Computed values

We ran DFT (PBEsol) on a single Cu adatom on a bilayer of Co adopting the in-plane lattice of Cu(100) (remark: the same calculation in r2SCAN+rVV10 missed its lab check on metal adatoms; the added element's arrangement is assumed) and found that its energy change on adsorbing an isolated atom on the surface (negative if bound) is -3.593 eV.
We ran HSE06 on r2SCAN geometries on an O atom (bonded to 1 In and 2 Ga; 2.65 Å from the defect) at interstitial H (charge -1; as H on metal; nearest metals Ga at 1.7 Å, Zn at 1.7 Å, Ga at 3.0 Å, In at 3.3 Å and Ga at 3.4 Å) in non-crystalline InGaZnO4 (remark: such values missed their lab check; a learned potential made the glass; the structure isn't a minimum in HSE06; usually not the lowest form at this charge) and found that its ¹⁷O quadrupole coupling constant (C_Q) is 3.76 MHz.
When Au2Lu (I4/mmm, No. 139) (DFT-r2SCAN optimised crystal structure) is calculated with r2SCAN + spin-orbit coupling, the Sharvin conductance per unit area through the (001) plane is 0.462 ×10¹⁵ S/m², the Sharvin conductance per unit area through the (100) plane is 0.446 ×10¹⁵ S/m², the Sharvin conductance per unit area through the (110) plane is 0.477 ×10¹⁵ S/m², the Sharvin conductance per unit area through the (101) plane is 0.467 ×10¹⁵ S/m² and the Sharvin conductance per unit area through the (111) plane is 0.475 ×10¹⁵ S/m².
When a Cu_Si center in quartz (O2Si) (P3_221, No. 154) (charge 0, spin 3/2, about C2 symmetry, nucleus: Si with 4 O at 1.61 to 1.63 Å, 3.11 Å from the atom with the most spin, mean of 2 alike, the lower in isotropic coupling's size of 2 such) is calculated with hybrid DFT (HSE06) (remark: the isotropic part lacks core polarization), the ²⁹Si HFC Axx (principal value of smallest magnitude) is 1.03 MHz, the ²⁹Si principal hyperfine coupling constant (intermediate in magnitude) is -1.36 MHz and the largest-magnitude principal component of A(²⁹Si) is 1.55 MHz.
We ran PBE0-D3(BJ)//ωB97X-D3(BJ) on the gas-phase electron-impact dissociative ionization e + NiF(OH) → NiF⁺ + OH + 2e (remark: not checked against measurements) and found that its thermodynamic threshold energy at 0 K is 13.25 eV.
When strontium-doped ZrO2 in the polar Pca2_1 phase, Sr on 3.12% of cation sites with compensating V_O on 1.56% of O sites (in-plane cell vectors of the polar phase's (001) plane scaled by +1% biaxial strain, own orientation of lowest energy, one special quasi-random Zr31SrO63 cell) is calculated with r2SCAN+rVV10 (remark: not checked against measurements), the shortest axis of the pseudocubic unit cell is 5.044 Å, the intermediate pseudocubic lattice parameter is 5.117 Å and the largest pseudocubic lattice parameter is 5.334 Å.
We ran DFT (r2SCAN) on an In atom (neighbours O at 2.10, 2.10, 2.11, 2.12 and 2.15 Å; nearest metal In at 3.12 Å) in amorphous InGaO_x (In/Ga = 1/1) (melt-quench model no. 2, without defects) (remark: not checked against measurements; a learned potential made the glass) and found that its In 1s BE shift (initial state only) vs. mean In BE of the defect-free film is 0.15 eV.
When ZnO (P63mc) with Sb on 1.39% of the Zn sites (5.9×10²⁰ cm⁻³) (periodic array of neutral dopants, at the undoped r2SCAN lattice, site symmetry 3m, no spin-orbit coupling) is calculated with DFT (r2SCAN) (remark: not checked against measurements; another form is close in energy, and other methods may prefer it), the doping-induced energy shift of the bottom level of the split CB edge manifold is -0.863 eV, the fraction of conduction-band-edge spectral weight in the lowest of the split levels is 32 %, the ΔE of the second-lowest split CBM level (doped minus undoped) is 0.319 eV and the spectral weight of the second-lowest level of the split conduction band edge is 67 %.
When a C_Ba center in rhombohedral BaO3Ti (R3m, No. 160) is calculated with hybrid DFT (HSE06) (remark: not converged with the cell's size), the zero-phonon line for hole capture in charge state +1 is 3.45 eV, the Franck–Condon relaxation energy on hole trapping by the +1 charge state is 1.00 eV, the mean phonon energy ħω for hole capture at q = +1 is 84 meV, the lower bound on the HR factor for hole capture at charge +1 is 11.8, the ΔEb (classical, nonradiative hole capture, q = +1) is 1.52 eV and the vertical emission energy for radiative hole capture by the +1 state is 2.46 eV.
When thermal atomic layer deposition of ruthenium on Ru(0001) from CpRu(CO)2CH3 followed by NH3 and then H2 (doses: 10 Pa for 2 s then 100 Pa for 10 s then 100 Pa for 10 s, with 5 s purges) is calculated with a mean-field microkinetic model on RPBE//rev-vdW-DF2 (worse than guessing on published processes) (remark: this model missed its lab check; the model has no sink for the precursor's carbon, so any that stays limits growth; no growth of Ru, with solid C favoured; that may be false, as this functional puts deposition too far uphill; not yet steady), the net Ru gain per ALD cycle at a substrate temperature of 100 °C is 0.011 atoms/nm² and the net Ru gain per ALD cycle at a substrate temperature of 200 °C is 0.00 atoms/nm².
When the SiF2 adsorbate on a Ni/Si-terminated NiSi(010) slab (bulk axes b < a < c) is calculated with RPBE//rev-vdW-DF2 (remark: the same calculation in rev-vdW-DF2 missed its lab check; some starts fell apart, so it may be short-lived), the adsorption energy ΔE_ads (exothermic negative) is -1.75 eV and the ΔE_form with HF, SiH4 and H2 gases as the energy reference is -2.64 eV.
We ran one-shot HSE06 on r2SCAN+rVV10 orbitals and geometries on a freestanding HfO2 membrane with (001) faces and 6 cation layers, derived from the polar oIII polymorph (Pca2_1) (1×2 slab, polar c axis, 1 added F⁻ at the positive face and as many F on O sites at the negative face per 52 Å² cell) (remark: not checked against measurements; includes the effect of the field from its faces' net charge; rough, as the bare film leaves this phase) and found that its reaction energy ΔEr of the bare film with HF, releasing H2O, per pair of charges placed on the faces (negative if exothermic) is 0.341 eV.